With r²SCAN, we obtain for Ca2Hf3O8 (C2/m) an electron density of states mass of 1.1 m_e, an effective density of conduction states at 300 K of 3e+19 per cm³, a distance to the next conduction band of 0.33 eV, a hole mass of 2.8 m_e, a hole density of states mass of 6.8 m_e and an effective density of valence states at 300 K of 4.4e+20 per cm³.